r2SCAN+rVV10 predicts that RbNa2Tl3Cl6 in No. 12 has an electric field gradient (EFG) Vzz at rubidium nuclei of 4.37 ×10²¹ V/m², a Rb quadrupolar asymmetry parameter ηQ of 0.91, a magnitude of the Rb quadrupole coupling constant of 14.1 MHz, a max. NQR freq. (Rb) of 7.96 MHz, an electric field gradient (EFG) Vzz at sodium nuclei of -0.62 ×10²¹ V/m² and a Na quadrupolar asymmetry parameter ηQ of 0.37.
r²SCAN gives Au4GeP10 in No. 160 (remark: metallic, and in good metals electrons carry most of the heat) a bulk/shear modulus ratio of 2.00, a longitudinal acoustic velocity of 4.74 km s⁻¹, a shear sound velocity of 2.60 km s⁻¹, a mean sound velocity vm of 2.90 km s⁻¹, a characteristic Debye temperature Θ of 323 K and a glass limit of κ_lat of 0.78 W m-1 K-1.
r2SCAN+rVV10 predicts that C2H6MnO6P2 in No. 2 has a formation energy from the elements of -1.3 eV/atom.
HSE06 predicts that Ca2CuFeO3Se in No. 129 has a calculated VBM–CBM gap of 2.2 eV.
r²SCAN predicts that NbFeCoIn in F-43m has a maximum spin moment within an atomic sphere of 2.15 Bohr magnetons.
r²SCAN predicts that Sc4BiP3 in No. 194 has a stiffness matrix element C11 of 144 GPa, a stiffness matrix element C12 of 63.3 GPa, a stiffness matrix element C13 of 63.1 GPa, a stiffness matrix element C33 of 155 GPa and a stiffness matrix element C44 of 71.5 GPa.
r²SCAN predicts that Ba7Pd(BO3)6 in No. 148 has an oxygen 2p occupation number per atom of 5.1 and a band center ε_2p − E_VBM of occupied O states of -2.31 eV.
r²SCAN predicts that Mg7Zn2Ga2 in C2/m has an unscreened plasma frequency of 5.84 eV, a r.m.s. Fermi speed of 8.63 ×10⁵ m/s, a ρ0λ product of 13.4 ×10⁻¹⁶ Ω m², a smallest principal plasma frequency of 5.34 eV, a max. plasma freq. of 6.31 eV and a ρ0λ along the best axis of 11.7 ×10⁻¹⁶ Ω m².